| Compound | Symmetry | System | Functional | Result |
|---|---|---|---|---|
| Ca5Pb3 | P63/mcm | - | r2SCAN | calculated density 5.15 g/cm3; ΔE vs. competing phases 25 meV/atom; cohesive energy (E_coh) 3.04 eV per atom; Fermi-level density of states 0.73 per eV per atom |
| Li2Ag4In3 | C2/m | - | r2SCAN | total magnetic moment per atom 0.00 Bohr magnetons per atom |
| SrPtSi(520) surface | P2_13 | - | r2SCAN | γ_surf 1.20 J/m² |
| MgZr5N6 | C2/m | dilute limit of Sb doping | r2SCAN | Sb solution energy E_sol 4.33 eV; antimony solution energy E_sol at saturation 4.33 eV; volume change per Sb solute atom 5.4 Å³ |